formula  case  theory  remark  avg. ICOHP of intact La–F/La–O back bonds, before modification, surface La binding 1 added F [eV]  avg. ICOHP of intact La–F/La–O back bonds, after modification, surface La with 1 added F [eV]
fluorinated hexagonal La2O3(0001) with F in a reconstructed form, loaded with 3.3 HF molecules per nm²  1.20 nm² slab cell  r²SCAN+rVV10  a rebuilt layer, which a real surface needn't reach; from a provisional projection  -3.09  -2.99